Calculated properties

CdS, (110)-cut slab, thickness ≈ 10 Å; DFT (PBE); E_vac − E_CBM: 4.33 eV
SrLa2P2Cl2 [Cc], neutral La vacancy (site 2 of 2), 28-atom cell; PW91; calculated largest E_g near the Fermi energy: 0.908 eV; calculated energy gap between occupied and unoccupied states: 0.000 eV
AuScO2 [No. 166], tin dopant on a scandium site, 1 out of 7; MACE-MPA-0 (machine-learned potential); substitution energy E_sub: 4.71 eV
Pb3S2Se [No. 139], (110)-oriented surface, 9.0 Å slab; DFT (PBEsol); calculated direct gap E_g,dir: 0.760 eV
Al6SbPAs4 [No. 8]; PET-MAD-S 1.6 (machine-learned potential); ΔE_mix vs. Imm2 Al3PAs2 and Imm2 Al3SbAs2: 12.50 meV/atom
InGaSe2, silicon dopant on a gallium site in a sheet, 1 out of 9; DFT (PBEsol) (remark: doubtful); electron work function: 4.03 eV
α-PbO [P4/nmm]; DFT-LDA; harmonic average of the effective mass of holes over crystal directions: 3.177 mₑ
wurtzite MgTe [No. 186], (11-20)-oriented surface, 11.4 Å slab; r2SCAN meta-GGA; calculated E_g: 3.32 eV; vs lab value: bulk MgTe (β, wurtzite, P63mc): band gap = 3.49 eV (direct)